bare Cu(111) surface, C atom (in C2H6N; bonded to 3 H and N; one of 2 alike) of the adsorbed product of the step Ti(NMe2)4 → Ti(NMe2)3* + NMe2*, θ = 1.14 nm⁻² by PBEsol ΔSCF on r2SCAN+rVV10 geometries (remark: not checked against measurements; the product may have lower forms) -> ΔBE(C 1s) relative to C bound to 3 H and N in TDMAT vapor, with the surface's pre-adsorption work function φ added -0.84 eV
Mg-Si co-doped wurtzite GaN with 25% Mg and 25% Si on the cation sites, fully relaxed, single Ga24Mg12Si12N48 SQS, single domain by PBEsol (remark: not checked against measurements) -> stress-form piezoelectric constant (e33) 1.09 C/m², stress-form piezoelectric constant (e31) -0.45 C/m², stress-form piezoelectric constant (e15) -0.28 C/m², piezoelectric modulus e31,f of a laterally clamped film -0.78 C/m²
N2H4(a) → NH2NH(a) + H(a) on the Ir(211) facet by RPBE//rev-vdW-DF2 (remark: not checked against measurements) -> ΔE_rxn (species adsorbed separately) -0.38 eV
freestanding (001)-oriented ZrO2 thin film 3 cation layers thick, cut from the ferroelectric orthorhombic Pca2_1 phase, polar axis along c, 1×2 supercell, 1 O²⁻ transferred from the negative to the positive surface per 53 Å² by r2SCAN on r2SCAN+rVV10 geometries (remark: not checked against measurements) -> parent-crystal ΔE vs. bulk monoclinic (P21/c) 50.0 meV per cation
gas-phase ion-pair formation e⁻ + GaH2(NMe2) → GaH(NMe2)⁺ + H⁻ + e⁻ by PBE0-D3(BJ)//ωB97X-D3(BJ) (remark: not checked against measurements) -> 0 K thermochemical limit for the reaction 9.34 eV
N on O's site in amorphous In-Ga-Zn oxide (In:Ga:Zn = 4:1:1), at an O site originally bonded to Ga at 2.07 Å, In at 2.18 Å, In at 2.19 Å, In at 2.20 Å, Fermi level at the conduction band minimum, against ½N2 and ½O2 by r2SCAN (remark: a learned potential made the glass; not checked against measurements, and a related check on crystals missed; one site in one model) -> E_form, charge state +1 5.55 eV, E_form, charge state -1 4.81 eV
hafnium zirconate (#7), Al incorporated on the Hf sublattice (Al_Hf), polar orthorhombic phase, Hf and Zr in alternate (001) planes, charge 0, spin 1/2, about C1 symmetry, nucleus: O with 1 Al at 1.97 Å, 1 Zr at 2.40 Å and 1 Hf at 2.44 Å, with the most spin by r2SCAN on HSE06 geometries (remark: a lower, rearranged state exists) -> oxygen-17 quadrupole coupling constant (QCC) -11.8 MHz, net spin within the atom's Voronoi cell 0.746 electrons
a-InGaZnO4 cooled at a rate of 270 × 10¹² K/s, O atom (bonded to 1 Ga and 2 Zn; 3.42 Å from the defect) at an O vacancy holding two H (charge +2; as one H on metal and a hydroxyl; the missing O was bonded to 2 In and 2 Ga; nearest metals Ga at 1.8 Å, In at 2.0 Å, Ga at 2.4 Å, In at 2.6 Å and In at 3.7 Å) by HSE06 on r2SCAN geometries (remark: such values missed their lab check; a learned potential made the glass) -> ¹⁷O quadrupolar coupling constant C_Q 5.58 MHz
MnP-type RhSi(011) slab with one B-for-Si substitution 1.4 Å from its Si-terminated surface, axes chosen so that b < a < c by rev-vdW-DF2 (remark: this method missed its lab check on pure metals) -> E_form(B_Si) with respect to BH3(g) − 3/2 H2(g) and solid Si 0.72 eV, E_seg (vs. equivalent site 4.2 Å deep, negative when this site is preferred) -0.06 eV
SiBrCl_ads → SiBr_ads + Cl_ads on silicon-terminated tetragonal WSi2(112) by r2SCAN+rVV10//rev-vdW-DF2 (remark: not checked against measurements) -> ΔE_rxn (species adsorbed separately) -0.32 eV
In-Ga-Zn oxide (amorphous, 3:1:1 metal atomic ratio), O atom (bonded to 2 In and 1 Ga at 1.90 to 2.10 Å), pristine, quenched model 4 by LAK on r2SCAN geometries (remark: such values missed their lab check; a learned potential made the glass) -> ¹⁷O quadrupolar coupling constant C_Q 4.01 MHz
Al3Sc (Pm-3m), dissolved Mg, rich limits set by the pure elements or spontaneous vacancies, ignoring other compounds by RPBE on r2SCAN geometries (remark: the same calculation in r2SCAN missed its lab check) -> Al-rich equilibrium activation enthalpy of diffusion via V_Al, with its most stable site as the zero of energy 2.44 eV, equilibrium activation energy for diffusion by the Al vacancy mechanism, relative to its most stable site (Sc-rich limit) 1.73 eV
MeOH adsorbed on bare TiN(111), ending in Ti, non-dissociative adsorption, θ = 1.08 nm⁻² by RPBE (remark: the slab's magnetism is unchecked; at best metastable, as a reacted form is lower in r2SCAN+rVV10) -> length of the shortest adsorbate-to-surface O-Ti bond 2.41 Å
H-terminated GaN(0001) apart from the reaction site, reaction In(CH3)3(g) + NH2* → NH(In(CH3)2)* + CH4(g) (exchange with a surface group; the two bonds swap partners) at a surface Ga atom, 3/4 ML H, with an H-terminated Ga neighbour, 1.05 nm² supercell by RPBE//r2SCAN+rVV10 (remark: not checked against measurements; the surface rearranged as it relaxed) -> energy of reaction between isolated reactants and isolated products -0.02 eV, E_rxn with the gaseous product still adsorbed, relative to the separated reactants 0.34 eV, desorption energy of the volatile product -0.36 eV
the gas-phase dissociation AlHCl → AlCl + H by ωB97M-V//ωB97X-D3(BJ) (remark: not checked against measurements) -> bond dissociation energy at 0 K 1.34 eV
the reaction AlH2(CH3CH(CH3)O)* → AlH2* + CH3CH(CH3)O* on Al-terminated Al3Ti(110) by harmonic transition-state theory on RPBE//rev-vdW-DF2 -> log10 of the forward rate constant in s⁻¹ at 200 °C 7.2, log10 of the forward rate constant in s⁻¹ at 300 °C 8.1, log10 of the forward rate constant in s⁻¹ at 400 °C 8.8, log10 of the reverse rate coefficient in s⁻¹ per surface site at 300 °C, for unit coverages of the reacting species 11.4, common logarithm of the reaction probability per molecule striking the surface from the gas at 300 °C 0.0
cubic diamond (carbon), N–B complex (N_C–B_C), most favourable atomic arrangement for each defect charge by HSE06 -> Ω_rel for q = -1 with E_F at the valence-band maximum 3.1 Å3, ΔV_rel (q = -1, E_F = E_C) 2.3 Å3, min. slope of formation energy vs. (001) biaxial tensile strain across orientational variants of the defect, q = -1, E_F = VBM -174 meV/%, maximum dE_f/dε over defect orientations for biaxial tensile strain in the (001) plane, q = -1, E_F at the VBM -134 meV/%, rate of change of the formation energy with uniaxial-stress tensile strain along [110], q = -1, Fermi energy at the valence band edge, lowest value over orientations -166 meV/%, max ∂E_form/∂ε for [110] uniaxial stress, tension positive, maximum taken over orientations, charge state q = -1, ε_F = VBM -1 meV/%
antipolar orthorhombic (Pbca) Hf0.5Zr0.5O2 with Ti on 6.25% of the cation sites, clamped to the polar phase's (111) plane at +2% biaxial strain, in its own lowest orientation, one quasi-random Hf15Zr15Ti2O64 cell by r2SCAN+rVV10 -> effective coordination number of Ti 6.1, average first-shell bond length of Ti 2.047 Å, effective coordination number of Hf 6.8, average first-shell bond length of Hf 2.148 Å, effective coordination number of Zr 6.8, average first-shell bond length of Zr 2.161 Å
alpha-cristobalite SiO2 (101) surface carrying 4.9 × 10¹⁴ single silanols/cm², band of the O-H stretch of weakly hydrogen-bonded OH bonded to Si (one mode per cell) at the reacting site before the step O-H* + InMe3 → O-InMe2* + CH4, 1.6 nm² per periodic cell by rev-vdW-DF2 (remark: such values missed their lab check in r2SCAN+rVV10) -> harmonic frequency 3540 cm^-1
breakup of the free negative ion CH3⁻ into CH2 and H⁻ fragments by ωB97M-V//ωB97X-D3(BJ) (remark: not checked against measurements) -> energy of dissociation at 0 K 4.00 eV
the intermediate in the aqueous cleavage of the Ga-N bond of [Ga(OH)3-NH2]⁻ (a cluster model of GaN in an alkali) by HF2⁻, 3 further explicit waters, etchant at 1 mol/L, a path on which the metal first binds the new group; at this point: with the bond whole and a new group other than water on the metal by ωB97M-V/SMD//B3LYP-D4 (remark: continuum solvation is poor at so high a charge) -> bond order (Wiberg) of the Ga–N linkage to the departing fragment 0.36, net atomic charge of the gallium centre from intrinsic atomic orbitals 1.30 e, IAO-derived partial atomic charge on the N being displaced -0.78 e, Ga-F Wiberg bond order (new bond) 0.41
near-interface oxygen vacancy in a-HfO2/a-InGaZn4O7, 0.6 Å into the amorphous InGaZn4O7 from interface 1, total charge 0, reaction: the O vacancy + H2 → 2 H on its cations by r2SCAN (remark: one path at one site in one model; the H2 is bound to the site; the reactants have a lower arrangement; not checked against measurements) -> ΔE‡ (forward) 0.03 eV
Cl substituting for Cu at the coincidence interface of Al-terminated θ-CuAl2(001) with two sheets of graphene, most stable site, one solute atom per 1.08 nm², matched at 3:20 surface cells, rotated by 15°, graphene strained by 3.5% and -0.4% by r2SCAN+rVV10 (remark: an idealized interface, with no sites tried inside the graphene) -> r_min(Cl–Al) measured from the solute 2.34 Å, r_min(Cl–C) measured from the solute 2.94 Å, Voronoi volume of the Cl solute 21.9 Å3
R3m InGaZnO4 with 11.1% of the Ga atoms replaced by Ti (1.4×10²¹ cm⁻³), crystal with Ga and Zn in separate layers, periodic array of neutral dopants, at the undoped r2SCAN lattice, site symmetry m by r2SCAN (remark: not checked against measurements; the cell's shape limits the site symmetry) -> avg. NN bond length at the Ti atom 1.905 Å, smallest first-neighbour distance around titanium 1.865 Å, length of the longest bond between titanium and its nearest neighbours 1.974 Å, displacement Δr of Ti relative to the host lattice site 0.00 Å, average nearest-neighbor distance of the replaced atom in the undoped crystal 1.932 Å